Na_1 on Ag(111) / r2SCAN+rVV10 / adatom–Ag bond length (shortest) at the most stable site: 2.99 Å / elevation above the unadsorbed surface's outermost atom at the energetically lowest site: 2.45 Å / Bader charge at the most stable site: 0.82 e / abs(μ$_{spin}$) on the adatom (Hirshfeld, lowest site): 0.00 μ_B / hcp−fcc hollow-site energy difference: 0.000 eV